DFT results

## wurtzite aluminium nitride [No. 186], pair made of carbon on the nitrogen site and silicon on the aluminum site, charge +1, spin 1/2, about Cs symmetry, nucleus: Al with 3 N at 1.86 to 1.87 Å and 1 C at 2.11 Å, 2.11 Å from the atom with the most spin
DD-PBE0 on HSE06 geometries results
²⁷Al quadrupolar coupling constant: 14.0 MHz
net spin within the atom's Voronoi cell: 0.076 electrons